Calculated properties

Task: estimate the LDA result for rhombohedral Ba1 Si1 Zn2 [R-3m] (in the BaCu2Si lattice).
Answer: density of states within about 0.2 eV of the Fermi level 0.518 states/eV per atom and mean Fermi velocity 5.130 10⁵ m/s